crystal & space group & system & theory & remark & result & experiment \\
\hline
calcium nickel silicide (CaNi$_3$Si$_2$) & #191 & - & BLYP & - & bulk modulus K 118 GPa & - \\
Cs2RhBr5 & P4/mmm & using the Cs2RhCl5 cell parameters & WC & doubtful & electronic DOS in a window of about ±0.2 eV centered on the Fermi energy 0.732 states/eV per atom & - \\
TiTa$_2$Mo$_6$ intermetallic & #162 & - & EAM (force field) & - & min. optical phonon freq. at Γ (imag. as negative) 87.97 cm^-1 & - \\
C4 F6 & #166 & - & r2SCAN+D3(BJ) & - & volume 14 A^3/atom & - \\
HfNi2Si2 & I4/mmm & -0.75% uniaxial strain along [100] & PET-OMat-S (machine-learned potential) & - & volume 13 A^3/atom & - \\
As1 N1 Sc2 & #166 & - & MACE-MPA-0 (machine-learned potential) & - & E$_{form}$ -1.5 eV/atom & - \\
C$_4$H$_6$ & #12 & - & rVV10 & - & volume 9 A^3/atom & - \\
Cu1 Ge2 O5 & #2 & - & MACE-MPA-0+D3(BJ) (machine-learned potential) & - & bulk modulus K 143 GPa & - \\
Co$_2$Ni$_3$Al$_3$ intermetallic & #38 & at p = 7.5 GPa & DFT-PBEsol & - & theoretical band gap 0.0 eV & - \\
cubic BaZrO$_3$ & - & (110)-plane biaxial strain: -3%, cell clamped out of plane & DFT-PBEsol & - & min. optical phonon freq. at Γ (imag. as negative) 76.85 cm^-1; mean clamped-ion dielectric constant 4.947; orientationally averaged refractive index in the long-wavelength limit 2.224 & unstrained BaZrO3 (Pm-3m): electronic permittivity = 4 \\
Pb4 S1 Sn1 Te4 & #139 & ε = -2.4% along [001], all other strain components zero & DFT (LDA) & - & strain-induced change in total energy 8.771 meV per atom; stress along the uniaxial loading direction (positive for tension) -3.953 GPa & - \\
CdSn4Se5 & I4/m & - & DFT (r2SCAN) & doubtful: the gap is so narrow that the bands may be crossed or inverted & theoretical E$_g$ (direct) 0.423 eV & - \\
YRh2GaGe & P4/nmm & on the lattice of YRh2GaSi & MVS & - & theoretical band gap 0.0 eV & - \\
Ca1 Ge1 Te2 & #74 & - & PET-OMAD-S (machine-learned potential) & - & Voigt–Reuss–Hill shear modulus 27.15 GPa; VRH Young's modulus 67.82 GPa; highest phonon frequency at q = 0 for the cell used in the calculation 213.1 cm^-1; energy relative to the R$\bar{3}$m ordering -12.99 meV per atom; Poisson's ratio (Voigt–Reuss–Hill average) 0.249; speed of sound (longitudinal, polycrystalline) 3.909 km/s & - \\
ZrMnZn$_3$Hg intermetallic & #160 & ε_[0001] = +0.8%, uniaxial & PBEsol+DMFT & - & largest long-lived d-shell local moment in the paramagnetic state 2.288 Bohr magnetons; maximum equal-time d-shell moment 2.908 Bohr magnetons & - \\
As2 Cd1 Co1 Mg1 O8 & #1 & -0.8% equibiaxial strain in (001) & AM05 & - & maximum local spin moment 2.573 Bohr magnetons & - \\